[r2SCAN+rVV10] interface between Pd (001) and Ta2O5 (100) (B-type pentoxide structure): metal–substrate distance = 1.89 Å